- CuNi2Sb (Fm-3m), (110) face, film thickness 8.3 Å: DFT-r2SCAN density of states N(E) averaged over approximately E_F ± 0.2 eV 0.674 states/eV per atom
- VHf3Se6Te2 (Pm), 2D form, number of layers: 1: DFT-r2SCAN density of states N(E) averaged over approximately E_F ± 0.2 eV 0.268 states/eV per atom, degree of spin polarisation around E_F 60.95 %, largest single-site spin moment (m_max) 1.618 Bohr magnetons
- SnNi2Sb (P-6m2), (11-20) face, film thickness 5.9 Å: r2SCAN+rVV10 density of states N(E) averaged over approximately E_F ± 0.2 eV 0.495 states/eV per atom
- Co3ZrHf2 (P4/mmm): DFT-HSE06 density of states N(E) averaged over approximately E_F ± 0.2 eV 0.301 states/eV per atom, degree of spin polarisation around E_F 47.44 %
- Ga2Pt2Rh (P-3m1): DFT (LDA) density of states N(E) averaged over approximately E_F ± 0.2 eV 0.220 states/eV per atom
- Ba8Au2P (C2/m), (100) surface, 13.2 Å film: DFT-r2SCAN density of states N(E) averaged over approximately E_F ± 0.2 eV 0.855 states/eV per atom
- AgPtLa2Mg4 (Amm2), (110) face, film thickness 3.9 Å: DFT-r2SCAN density of states N(E) averaged over approximately E_F ± 0.2 eV 0.836 states/eV per atom
- Rh2AgSn2, (100) film, about 11 Å thick (on the ordered crystal's own axes): DFT (LDA) density of states N(E) averaged over approximately E_F ± 0.2 eV 0.564 states/eV per atom
- MoW4Nb (Amm2), (010) face, film thickness 9.5 Å: r2SCAN+SOC density of states N(E) averaged over approximately E_F ± 0.2 eV 0.767 states/eV per atom
- body-centered cubic V, (111) face, film thickness 7.7 Å: DFT-r2SCAN density of states N(E) averaged over approximately E_F ± 0.2 eV 1.449 states/eV per atom
- TaSi (P213), (001) surface, 10.0 Å film: LDA (VWN) density of states N(E) averaged over approximately E_F ± 0.2 eV 0.466 states/eV per atom
- Cu3Si (P63/mmc), (0001) face, film thickness 4.1 Å: r2SCAN+D4 (remark: doubtful) density of states N(E) averaged over approximately E_F ± 0.2 eV 0.424 states/eV per atom
- MoCo2Ni (I-4m2): DFT-HSE06 density of states N(E) averaged over approximately E_F ± 0.2 eV 0.437 states/eV per atom, degree of spin polarisation around E_F 30.93 %, largest single-site spin moment (m_max) 2.015 Bohr magnetons
- InCu2Mg (P63/mmc): DFT (LDA) density of states N(E) averaged over approximately E_F ± 0.2 eV 0.280 states/eV per atom
- ZnIrMg, slab cut parallel to the (110) plane, thickness ~9 Å, Al replacing the outermost Mg atoms: DFT-PBEsol density of states N(E) averaged over approximately E_F ± 0.2 eV 0.569 states/eV per atom
- ZrZn2Ge2 (Cmcm): r2SCAN+D3(BJ)-ATM density of states N(E) averaged over approximately E_F ± 0.2 eV 0.276 states/eV per atom